First-principles data

## Mo3Si [Pm-3n], Co on Si's site, rich limits set by the pure elements or spontaneous vacancies, ignoring other compounds
r²SCAN results
remark: not checked against measurements
defect formation energy of dissolved Co, Mo-rich chemical potentials, bulk Co reference: 0.36 eV
defect formation energy of dissolved Co, Si-rich chemical potentials, bulk Co reference: 1.68 eV

## single interstitial Mg atom in a-Ta₄₀W₃₅Si₂₅, geometry-optimized from the largest cavities, site average
r²SCAN results
remark: not checked against measurements; a learned potential made the glass; the glass settled further at some sites
heat of solution relative to bulk Mg: 2.03 eV

## interstitial Co in a bond-switching model of normal-density amorphous SiO₂, in the 0 charge state, mean over the most stable site of each cell
DD-PBE0 on r²SCAN geometries results
remark: not checked against measurements; the glass is a bond-switching model; an electronic state is unsure
solution energy referenced to the isolated Co atom: 0.48 eV

## tetragonal Al3 Ti1 [I4/mmm], point defect Heᵢ, lowest-energy site, He coordinated by 1 Ti and 4 Al, relative to He gas
r²SCAN results
remark: not checked against measurements
dissolution energy neglecting zero-point vibrations: 3.50 eV
E_sol (with ZPE): 3.61 eV

## Ni_i in a-SiOCN:H (11% H), in the 0 charge state, mean over the most stable site of each cell
r²SCAN+rVV10 on r²SCAN geometries results
remark: not checked against measurements; the glass is a bond-switching model
heat of solution relative to bulk Ni: 1.29 eV
solution energy referenced to the isolated Ni atom: -3.56 eV

## single interstitial Mg atom in a-CaMgSi₂O₆, in the 0 charge state, mean over the most stable site of each cell
DD-PBE0 on r²SCAN geometries results
remark: not checked against measurements; a learned potential made the glass
solution energy referenced to the isolated Mg atom: -1.62 eV

## cubic C1 Ta1 [Fm3̄m], point defect Hf_Ta
r²SCAN results
remark: not checked against measurements
heat of solution of hafnium (references: bulk Hf and bulk Ta): -1.01 eV

## orthorhombic Si1 Ti1 [Pnma], vanadium-on-Ti substitution
optB86b-vdW on r²SCAN geometries results
remark: not checked against measurements
heat of solution of vanadium (references: bulk V and bulk Ti): 0.86 eV

## single Ti atom inserted into an organosilicate glass network (SiCOH) with a 2:3 ratio of methyl groups to Si atoms, in the 0 charge state, mean over the most stable site of each cell
r²SCAN+rVV10 on r²SCAN geometries results
remark: not checked against measurements; the glass is a bond-switching model
heat of solution relative to bulk Ti: 2.10 eV
solution energy referenced to the isolated Ti atom: -2.77 eV

## an extra Ag atom in amorphous silicon oxycarbide with 9% C and no H, charge 0, mean over cells' lowest sites
DD-PBE0 on r²SCAN geometries results
remark: not checked against measurements; the glass is a bond-switching model; this method may prefer other sites
solution energy referenced to the isolated Ag atom: 0.19 eV

## glassy SiO_x at x = 1.75 (Si₄₀O₇₀ structural model), one He atom, lowest-energy site in one cell, centered 3.08 Å from the nearest atom of the pristine glass, shortest contact He–O 3.10 Å
r²SCAN+rVV10 results
remark: not checked against measurements; the glass is a bond-switching model
dissolution energy (referenced to the free gas, negative if favorable): -0.05 eV
ZPE correction to the solution energy: 0.01 eV

## cubic Ru1 Si1 [Pm3̄m], point defect Hf_Ru, Δμi ≤ 0 and vacancy E_f ≥ 0 as the only bounds on the rich limits, no limits from other compounds
optB86b-vdW on r²SCAN geometries results
remark: not checked against measurements; may not be converged with the cell's size
defect formation energy of dissolved Hf, Ru-rich chemical potentials, bulk Hf reference: 1.55 eV
defect formation energy of dissolved Hf, Si-rich chemical potentials, bulk Hf reference: 0.95 eV

## hexagonal B2 Ta1 [P6/mmm], point defect Y_Ta
r²SCAN results
remark: not checked against measurements; the ideal crystal is unstable in this method
heat of solution of yttrium (references: bulk Y and bulk Ta): -0.18 eV

## trigonal N1 Nb2 [P3̄1m], Cl bound to the N vacancy, ground-state N site, CN of Cl = 6 Nb, including the cost of creating the vacancy, Cl delivered from HCl with H₂ evolved, N to its elemental state
RPBE on rescaled r²SCAN geometries results
remark: not checked against measurements
dissolution energy neglecting zero-point vibrations: 5.85 eV
heat of solution with the ZPE correction calculated in r2SCAN: 5.87 eV

## interstitial W atom in fluorinated silicate glass (SiOF) containing 7% F, q = +1, EF = Eg/2 above the VBM, average of the lowest-energy sites of all cells
r²SCAN+rVV10 on r²SCAN geometries results
remark: not checked against measurements; the glass is a bond-switching model
heat of solution relative to bulk W: 6.09 eV
solution energy referenced to the isolated W atom: -2.27 eV

## single interstitial Pt atom in a-Ni₅₀Zr₅₀, geometry-optimized from the largest cavities, site average
RPBE on r²SCAN geometries results
remark: not checked against measurements; a learned potential made the glass
heat of solution relative to bulk Pt: -1.46 eV
E_sol at the saddle point of the easiest hop, referenced to bulk Pt: -0.45 eV

## GeSe₂ in non-crystalline form, one CH4 molecule, lowest-energy site in one cell, centered 3.61 Å from the nearest atom of the pristine glass, shortest contact H–Se 3.09 Å
PBE0-D3(BJ) on r²SCAN+rVV10 geometries results
remark: not checked against measurements; a learned potential made the glass
dissolution energy (referenced to the free gas, negative if favorable): -0.34 eV

## cubic Al1 Ni1 [Pm3̄m], point defect Bi_Ni
optB86b-vdW on r²SCAN geometries results
remark: not checked against measurements; may not be converged with the cell's size
heat of solution of bismuth (references: bulk Bi and bulk Ni): 5.25 eV

## tetragonal Al3 Nb1 [I4/mmm], point defect Mo_Nb
RPBE on r²SCAN geometries results
remark: not checked against measurements
heat of solution of molybdenum (references: bulk Mo and bulk Nb): 0.46 eV

## hexagonal Pd2 Si1 [P6̄2m], point defect Y_Pd, lowest-energy inequivalent site
optB86b-vdW on r²SCAN geometries results
remark: not checked against measurements
heat of solution of yttrium (references: bulk Y and bulk Pd): -0.64 eV

## orthorhombic Rh1 Si1 [Pnma], point defect Au_Si, Δμi ≤ 0 and vacancy E_f ≥ 0 as the only bounds on the rich limits, no limits from other compounds
optB86b-vdW on r²SCAN geometries results
remark: not checked against measurements
defect formation energy of dissolved Au, Rh-rich chemical potentials, bulk Au reference: 1.58 eV
defect formation energy of dissolved Au, Si-rich chemical potentials, bulk Au reference: 3.15 eV

## cubic Co1 Si2 [Fm3̄m], point defect La_Co
optB86b-vdW on r²SCAN geometries results
remark: not checked against measurements
heat of solution of lanthanum (references: bulk La and bulk Co): 4.92 eV

## cubic Al1 Mo3 [Pm3̄n], point defect K_Mo, Δμi ≤ 0 and vacancy E_f ≥ 0 as the only bounds on the rich limits, no limits from other compounds
RPBE on r²SCAN geometries results
remark: not checked against measurements
defect formation energy of dissolved K, Mo-rich chemical potentials, bulk K reference: 7.10 eV
defect formation energy of dissolved K, Al-rich chemical potentials, bulk K reference: 6.79 eV

## Y₂Si₂O₇ in non-crystalline form, one N2 molecule, lowest-energy site in one cell, centered 2.23 Å from the nearest atom of the pristine glass, shortest contact N–O 2.57 Å
rev-vdW-DF2 on r²SCAN+rVV10 geometries results
remark: not checked against measurements; a learned potential made the glass; bonds of the glass change
dissolution energy (referenced to the free gas, negative if favorable): 0.38 eV